Calculated properties

- ReCl4 + SiH3Cl abstraction channel of the gas-phase ReCl5 + SiH3 reaction: ωB97X-D3(BJ) reacting Re-Cl bond length in reactant 1 2.29 Å, Mayer's bond order for the reacting rhenium-chlorine bond in the first-listed reactant 1.04, Hirshfeld charge of Re in the first reactant 0.46 e